DFT results

| Crystal | Symmetry | Theory | Width of the photon-energy range with hyperbolic dispersion [eV] | Mean interband ε″ (800–2500 nm) |
|---|---|---|---|---|
| CsTl2TeSe | P21/m | r2SCAN+rVV10 | 0.72 | 1.4 |
| niobium carbide NbC | P63/mmc, No. 194 | r2SCAN | 0.00 | 46 |
| SrGa | Pnma | r2SCAN | 0.00 | 18 |
| ScSn2 intermetallic | Cmmm, No. 65 | r2SCAN | 0.00 | 45 |
| Sr3CaAl8 | P3m1 | r2SCAN | 0.00 | 42 |
| Pd2Sb | Cmc21 | r2SCAN | 0.00 | 46 |
| Ni3Cu2Ga2 intermetallic | C2/m, No. 12 | r2SCAN | 0.00 | 34 |
| LaSrTeSe | R3m, No. 160 | r2SCAN+rVV10 | 0.00 | 4.3 |
| LaSc5Al4 intermetallic | P4/mmm, No. 123 | r2SCAN | 0.00 | 34 |
| Ni2Ga | P63/mmc | r2SCAN | 0.00 | 46 |
| Cu2Zn3 | Imma | r2SCAN | 0.00 | 42 |
| Sc2Au4Al3 intermetallic | Cmce, No. 64 | r2SCAN | 0.00 | 52 |
| YScPt4Al2 | P-6m2 | r2SCAN | 0.00 | 35 |
| calcium nickel silver antimonide Ca2Ni3AgSb4 | P-4m2, No. 115 | r2SCAN | 0.00 | 32 |
| SbTe5 | P2/m, No. 10 | r2SCAN+rVV10 | 0.35 | 66 |
| Ta6Mo5Zn intermetallic | Immm, No. 71 | r2SCAN | 0.00 | 56 |